Simulation summary

r2SCAN run on Ti3NbGa2N2 [P3m1] finished: ωp = 3.58 eV, square root of the mean-square Fermi velocity = 3.67 ×10⁵ m/s, resistivity–mean free path product (ρλ) = 15.0 ×10⁻¹⁶ Ω m², minimum plasma energy ħω_p = 2.36 eV, highest plasma frequency ωp in any direction = 4.06 eV, ρλ product along the best axis = 12.1 ×10⁻¹⁶ Ω m²
r2SCAN run on Ba2Ag3Zn4Sn [P-4m2] finished: interband imaginary permittivity ε″ at 0.5 eV = 80, interband imaginary permittivity ε″ at 0.75 eV = 59, interband imaginary permittivity ε″ at 1 eV = 35, interband imaginary permittivity ε″ at 1.25 eV = 32, interband imaginary permittivity ε″ at 1.5 eV = 28, interband imaginary permittivity ε″ at 2 eV = 19